Simulation summary

We ran r2SCAN shifted to the HSE06 gap on Ca1 F4 Sn1 (space group P4/mmm) and found that its onset of direct absorption at 1 per μm is 5.04 eV, its calculated onset above band gap is 0.50 eV, its onset of direct absorption at 10 per μm is 5.14 eV, its direct absorption at 589 nm is 0.00 per μm and its efficiency of an ideal solar cell 0.5 μm thick by direct absorption is 0.0 %. When In5 Nb1 Ru6 (space group Cmmm) is calculated with r2SCAN, the states at the Fermi level is 0.62 per eV per atom. When Cu1 K1 Se3 U1 (space group Cmcm) is calculated with r2SCAN+rVV10, the mean Bader charge (K) is 0.82 e, the mean Bader charge (Cu) is 0.32 e, the mean Bader charge (U) is 1.95 e and the mean Bader charge (Se) is -1.03 e. We ran r2SCAN+U+rVV10 on Ba2VBr6 (space group P21/c) and found that its volume is 31.6 Å³ per atom. When Y3Pd3Al (space group Cmcm) is calculated with r2SCAN, the plasma frequency is 3.12 eV, the rms Fermi velocity is 4.06 ×10⁵ m/s, the resistivity times mean free path is 22.4 ×10⁻¹⁶ Ω m², the lowest plasma frequency is 1.93 eV, the highest plasma frequency is 4.44 eV and the resistivity times mean free path along best axis is 11.8 ×10⁻¹⁶ Ω m². We ran r2SCAN+rVV10 on C3 O1 Y8 (space group R-3m) and found that its shear modulus is 41.0 GPa, its Young's modulus is 104 GPa, its Poisson ratio is 0.27, its density is 4.80 g/cm³, its hydrostatic bulk modulus is 73.8 GPa and its universal anisotropy index is 1.5. When As1 Hg3 O5 (space group P21/c) is calculated with r2SCAN, the energy above hull is 0.0 meV/atom, the cohesive energy is 2.85 eV/atom, the density is 8.76 g/cm³ and the formation energy with spin-orbit coupling is -0.791 eV/atom. When Al1 Au1 Cu1 Mg1 (space group F-43m) is calculated with r2SCAN (remark: metallic, and in good metals electrons carry most of the heat), the bulk over shear modulus is 3.12, the longitudinal sound speed is 4.35 km/s, the transverse sound speed is 2.06 km/s, the mean sound speed is 2.32 km/s, the Debye temperature is 278 K and the minimum lattice thermal conductivity is 0.77 W/(m K).